First-principles data

Compound; Case; Method; Remark; log10(r_net / s⁻¹) per site at 150 °C, competing reactions neglected; log10(r_net / s⁻¹) per site at 250 °C, competing reactions neglected; log10(r_net / s⁻¹) per site at 350 °C, competing reactions neglected; log10(r_net / s⁻¹) per site at 450 °C, competing reactions neglected
chlorinated (-111) face of monoclinic-phase HfO2 with 2.3 singly coordinated and 6.9 bridging Cl ligands per nm²; reaction Cl* + MoOCl4 → MoOCl5* (bound by one of its O in the place of that Cl), 1.31 nm² cell, gas at 10 Pa; transition-state theory on HSE06-D3(BJ)//r2SCAN+rVV10; "r2SCAN+rVV10 missed its lab check on sticking probabilities; includes the strain of a crowded layer; the product can fall back, so it assumes a further step that takes 1 s"; -12.5; -12.7; -12.9; -12.9